Calculated properties

compound & case & method & remark & result \\
\hline
the reaction CHCO* → CH* + CO* on Mo(111) & - & r2SCAN+rVV10//rev-vdW-DF2 & not checked against measurements & reaction energy (each species adsorbed separately) 0.32 eV \\
amorphous TiO2 with 4.1 OH per nm² & reaction [C6H6N]* + Ti(NMe2)4 → NMe2* + [C6H6N]Ti(NMe2)3 (Ti(NMe2)4 = tetrakis(dimethylamido)titanium) at a full inhibitor layer of aniline (bound by aniline + OH* → C6H6N* + H2O; 2.7 per nm²), less one molecule per cell,, 1.46 nm² cell & optB88-vdW//r2SCAN+rVV10 & not checked against measurements; one patch of a glass that a learned potential made & reaction energy (from the separated reactants to the adsorbed products) -1.25 eV; reaction energy (from the separated reactants to the separated products) 0.04 eV \\
Si(100)-2×1:H, with a single H on every dimer atom & reaction Si-H* + RuCp2 → Si-Ru(C5H5)* + CpH (RuCp2 = bis(cyclopentadienyl)ruthenium), in-plane cell area 1.18 nm² & rev-vdW-DF2//r2SCAN+rVV10 & not checked against measurements & reaction energy (from the separated reactants to the adsorbed products) 1.06 eV; reaction energy (from the separated reactants to the separated products) 1.68 eV; desorption energy of the gaseous product 0.62 eV \\
F transfer from adsorbed SiCl2F to the Mo/Si-terminated tetragonal MoSi2(110) surface to give SiCl2* and F* & - & rev-vdW-DF2 & not checked against measurements & reaction energy (each species adsorbed separately) 0.71 eV \\
reaction W((CH3)3CN)2(CH3NCH2)(N(CH3)2)* → W((CH3)3CN)2(N(CH3)2)* + CH3NCH2* on Si-terminated tetragonal WSi2(112) & - & rev-vdW-DF2 & this method puts whole depositions too far uphill; the surface itself rearranges & reaction energy (each species adsorbed separately) -0.85 eV \\
the reaction Ir(CO)3* → Ir(CO)2* + CO* on Al/Ir-terminated IrAl(110) & - & r2SCAN+rVV10//rev-vdW-DF2 & this method puts whole depositions too far uphill & reaction energy (each species adsorbed separately) -0.62 eV \\
Ru(PF3)2* ⟶ Ru(PF3)* + PF3* dissociation on the mixed Ru/Si-terminated (110) facet of RuSi (CsCl type) & - & RPBE//rev-vdW-DF2 & this method puts whole depositions too far uphill & reaction energy (each species adsorbed separately) 0.26 eV \\
reaction Ta((CH3)3CN)(N(CH3)2)(NH)* → Ta((CH3)3CN)(HN(CH3)2)N* on N-terminated ε-TaN(10-11) & - & r2SCAN+rVV10//rev-vdW-DF2 & this method puts whole depositions too far uphill & reaction energy (each species adsorbed separately) 0.53 eV \\
reaction Al(N(CH3)2)2(CH3)* → Al(N(CH3)2)(CH3)* + N(CH3)2* on Al-terminated Al3Ti(110) & - & RPBE//rev-vdW-DF2 & this method puts whole depositions too far uphill & reaction energy (each species adsorbed separately) -0.17 eV \\
the reaction SiCl3N(C(CH3)(NCH(CH3)2))(CH(CH3)2)* → SiCl2N(C(CH3)(NCH(CH3)2))(CH(CH3)2)* + Cl* on Ni/Si-terminated NiSi(111) & - & rev-vdW-DF2 & not checked against measurements; a lower, chelated state may have been missed & reaction energy (each species adsorbed separately) -1.69 eV \\
reaction CoCp(CO)2* → Co(cyclo[CCHCHCHCH])(CO)2* + H* on Co/Si-terminated CoSi(100) & - & RPBE//rev-vdW-DF2 & this method puts whole depositions too far uphill & reaction energy (each species adsorbed separately) -0.13 eV \\
*AlH(CH3)2Cl + *CoCl → *AlH(CH3)Cl + *Co(CH3)Cl on the mixed Al/Co-terminated CoAl(110) surface & - & rev-vdW-DF2 & this method puts whole depositions too far uphill; the program warned about an electronic state & reaction energy (each species adsorbed separately) -0.34 eV \\
the reaction Ru(cod)* + O* → Ru* + cyclo[CH(O)CH2CH2CHCHCH2CH2CH]* on Ru(0001) & cod: 1,5-cyclooctadiene & RPBE//rev-vdW-DF2 & this method puts whole depositions too far uphill & reaction energy (each species adsorbed separately) 1.52 eV \\
β-Si3N4(0001) with 6.0 NH2 and 6.0 NH per nm² & etch step (*N)2SiF2 + NH3(g) → (*N)SiF2(NH2) + *NH (NH3 breaking the Si-N back bond; once the site has reacted with 1 HF; the site also has a dative bond to *NH2), 1.50 nm² cell & HSE06-D3(BJ)//r2SCAN+rVV10 & not checked against measurements; other bonds change too & reaction energy (from the separated reactants to the product) -0.49 eV; reaction energy (from the separated reactants to the product, at the best site found) -0.55 eV \\
the reaction acac* + HCOOH* → Hacac* + HCOO* on Co(0001) & Hacac: acetylacetone (enol), acac: acetylacetonate & r2SCAN+rVV10//rev-vdW-DF2 & not checked against measurements & reaction energy (each species adsorbed separately) 0.03 eV \\
amorphous WO3 with 4.1 × 10¹⁴ OH/cm² (model of W native oxide) & reaction RuCpEt(CO)2 → Ru(C5H5)(CO)2* + Et* (RuCpEt(CO)2 = dicarbonyl(cyclopentadienyl)(ethyl)ruthenium), in-plane cell area 1.46 nm² & r2SCAN+rVV10 & not checked against measurements; one patch of a glass that a learned potential made & reaction energy (from the separated reactants to the adsorbed products) -0.09 eV \\
dissociation AlH(Me-amd)* → AlH* + Me-amd* on the Ni(111) surface & Me-amd: N,N'-dimethylacetamidinate & r2SCAN+rVV10//rev-vdW-DF2 & this method puts whole depositions too far uphill & reaction energy (each species adsorbed separately) 0.17 eV \\
elementary step CH2C(O)CCHCHC* + O* → CHC(O)CCHCHC* + OH* on Rh(211) & - & rev-vdW-DF2 & not checked against measurements & reaction energy (each species adsorbed separately) -0.11 eV \\
the reaction Al(N(CH3)2)Cl* → AlCl* + N(CH3)2* on Al-terminated RuAl(100) & - & RPBE//rev-vdW-DF2 & this method puts whole depositions too far uphill & reaction energy (each species adsorbed separately) 0.68 eV \\
7 at.% F-doped silica glass (SiOF) modeled as Si36F8O68 & reaction Si-F + H2 → Si-H + HF of one molecule with one Si-F bond, cleavage of one 1.59 Å bond chosen for a low-lying transition state, the Si under attack having one F neighbor at 1.59 Å and three O at 1.61, 1.61 and 1.61 Å, the leaving F bonded to 1 Si & rev-vdW-DF2 on r2SCAN+rVV10 geometries & the same calculation in r2SCAN+rVV10 missed its lab check on reaction energies; the glass is a bond-switching model & reaction energy (from the free gas and the empty glass, with the by-product removed to the gas, negative if favourable) 1.35 eV \\
Cl atom transfer from adsorbed SiBrCl3 to the Si-terminated NbSi2(10-12) surface, leaving SiBrCl2* & - & RPBE//rev-vdW-DF2 & not checked against measurements & reaction energy (each species adsorbed separately) -0.72 eV \\
reaction of adsorbed Ta(CH3)F4 with adsorbed H to form adsorbed TaF4 and adsorbed CH4 on the Al-terminated (110) facet of Al3Ta & - & RPBE//rev-vdW-DF2 & this method puts whole depositions too far uphill & reaction energy (each species adsorbed separately) -1.02 eV \\
decomposition of the BO adsorbate to B and O adatoms on mixed Al/Rh-terminated RhAl(110) & - & optB88-vdW//rev-vdW-DF2 & not checked against measurements & reaction energy (each species adsorbed separately) 0.98 eV \\
amorphous HfO2 surface bearing 6.7 OH groups per nm² & reaction O-H* + HfCp2Me2 → O-Hf(C5H5)Me2* + CpH (HfCp2Me2 = bis(cyclopentadienyl)dimethylhafnium) at a full inhibitor layer of bis(dimethylamino)dimethylsilane (bound by SiMe2(NMe2)2 + H* → SiC4H12N* + C2H7N; 1.7 per nm²), less one molecule per cell,, in-plane cell area 1.19 nm² & r2SCAN+rVV10 & not checked against measurements; one patch of a glass that a learned potential made & reaction energy (from the separated reactants to the separated products) -0.36 eV \\